compound & symmetry & method & result \\
\hline
Ba1 La1 Ni1 O4 & No. 107 & r²SCAN+U & quadrupole coupling size (La) 44.8 MHz; highest NQR line (La) 9.60 MHz; field gradient Vzz (Ni) 0.69 ×10²¹ V/m²; field gradient's asymmetry (Ni) 0.00; quadrupole coupling size (Ni) 2.71 MHz; highest NQR line (Ni) 1.35 MHz \\
As2 In1 Te3 Y6 & No. 12 & r²SCAN+rVV10 & quadrupole coupling size (As) 9.08 MHz; highest NQR line (As) 4.66 MHz \\
Br1 F2 I1 Pb2 & No. 99 & r²SCAN+rVV10 & quadrupole coupling size (Br) 83.9 MHz; highest NQR line (Br) 41.9 MHz; field gradient Vzz (F) -0.49 ×10²¹ V/m²; field gradient's asymmetry (F) 0.02 \\
Al3 Fe1 Ge2 Y3 & No. 189 & DFT-r2SCAN & quadrupole coupling size (Al) 9.41 MHz; highest NQR line (Al) 2.81 MHz; field gradient Vzz (Ge) -8.05 ×10²¹ V/m²; field gradient's asymmetry (Ge) 0.00; quadrupole coupling size (Ge) 38.1 MHz; highest NQR line (Ge) 6.36 MHz \\
F6 Li1 Na2 Sc1 & No. 14 & DFT-r2SCAN & quadrupole coupling size (Li) 0.023 MHz; highest NQR line (Li) 0.012 MHz; field gradient Vzz (Sc) 0.70 ×10²¹ V/m²; field gradient's asymmetry (Sc) 0.54; quadrupole coupling size (Sc) 3.72 MHz; highest NQR line (Sc) 0.773 MHz \\
NaCa2LaSe4 & P2/m & r²SCAN+rVV10 & quadrupole coupling size (La) 28.1 MHz; highest NQR line (La) 6.03 MHz \\
Sc1 Zr2 & No. 15 & DFT-r2SCAN & quadrupole coupling size (Zr) 21.6 MHz; highest NQR line (Zr) 6.46 MHz \\
SrMoO3 & C2/m & r²SCAN+U & quadrupole coupling size (Mo) 5.75 MHz; highest NQR line (Mo) 1.66 MHz \\